monoclinic KCr3Ir2S8 (space group C2/m), (001) surface / DFT (r2SCAN) / surface energy γ 0.60 J/m²
CdCoO3 (space group Pnma), (112) surface / DFT (r2SCAN) (remark: may be polar) / surface energy γ 0.87 J/m²
Ta4CN3 (space group P63/mmc), (10-11) surface / DFT (r2SCAN) / surface energy γ 2.97 J/m²
hexagonal ErIr2Al3 (space group P6/mmm), (0001) surface / DFT (r2SCAN) / surface energy γ 1.87 J/m²
rhombohedral Fe4Co3Si (space group R-3m), (10-11) surface / DFT (r2SCAN) / surface energy γ 2.50 J/m²
tetragonal ordered RhIn0.5Al0.5 (space group P4/mmm), (110) surface / r²SCAN+rVV10 / surface energy γ 1.98 J/m²
cubic Ru2NbAl (space group Fm-3m), (211) surface / DFT (r2SCAN) / surface energy γ 3.14 J/m²
orthorhombic NiIr (space group Pnma), (104) surface / DFT (r2SCAN) / surface energy γ 2.34 J/m²
Ti2MoTe2S4 (space group R-3m), (0001) surface / r²SCAN+rVV10 / surface energy γ 0.16 J/m²
orthorhombic Mg2Cu (space group Fddd), (010) surface / DFT (r2SCAN) / surface energy γ 1.12 J/m²
Li4Cu6Mg2As4S13 (space group I-42m), (211) surface / DFT (r2SCAN) (remark: may be polar) / surface energy γ 0.53 J/m²
tetragonal BaAgZnAlTe4 (space group I-4), (211) surface / r²SCAN+rVV10 / surface energy γ 0.38 J/m²
tetragonal Ru4ZnAl2Sn (space group P4/mmm), (100) surface / r²SCAN+rVV10 / surface energy γ 2.33 J/m²
Ca3HfSnO7 (space group Pmc21), (001) surface / DFT (r2SCAN) / surface energy γ 1.38 J/m²
CuIrO2 (space group P63/mmc), (20-23) surface / r²SCAN+U / surface energy γ 1.29 J/m²
monoclinic TiMo3C4 (space group Pm), (11-2) surface / DFT (r2SCAN) / surface energy γ 2.23 J/m²
triclinic Hf2Ta4Rh7Sb7 (space group P1), (100) surface / DFT (r2SCAN) (remark: may be polar) / surface energy γ 1.67 J/m²
triclinic (C16H17ONSe)(C16H17O2N) (space group P1), (11-1) surface / r²SCAN+D4 / surface energy γ 0.12 J/m²
tetragonal Zr5Ge3O16 (space group I-4), (101) surface / DFT (r2SCAN) (remark: perhaps lowered by a distortion) / surface energy γ 1.47 J/m²
rhombohedral ScNi3 (space group R-3m), (11-26) surface / DFT (r2SCAN) / surface energy γ 2.13 J/m²
orthorhombic BaAl2Te4 (space group Fddd), (311) surface / r²SCAN+rVV10 / surface energy γ 0.46 J/m²
tetragonal NiIn3 (space group I4/mmm), (105) surface, non-spin-polarized / RPBE / surface energy γ 0.49 J/m²
triclinic Ta35WN18 (space group P1), (101) surface / DFT (r2SCAN) / surface energy γ 2.77 J/m²
cubic Zn15SnTe16 (space group I-43m), (321) surface / r²SCAN+rVV10 (remark: perhaps lowered by a distortion) / surface energy γ 0.45 J/m²
orthorhombic W2AlGeSi2 (space group Aem2), (213) surface / DFT (r2SCAN) / surface energy γ 2.28 J/m²
orthorhombic Ba16CaPt7O24 (space group Amm2), (011) surface / DFT (r2SCAN) (remark: may be polar) / surface energy γ 0.82 J/m²
trigonal WTeSe (space group P31c), (0001) surface / r²SCAN+rVV10 / surface energy γ 0.17 J/m²
rhombohedral Th4Si3Bi (space group R-3m), (01-18) surface / r²SCAN+rVV10 / surface energy γ 1.05 J/m²
orthorhombic TlAlO2 (space group Pna2_1), (100) surface / DFT (r2SCAN) / surface energy γ 1.03 J/m²
monoclinic Co4Sc3Cr2V3O16 (space group P2), (110) surface / DFT (r2SCAN) / surface energy γ 1.32 J/m²
cubic CdSc2Te4 (space group Fd-3m), (111) surface / r²SCAN+rVV10 / surface energy γ 0.62 J/m²
lanthanum zirconium oxide pyrochlore, (110) surface / DFT (r2SCAN) / surface energy γ 1.34 J/m²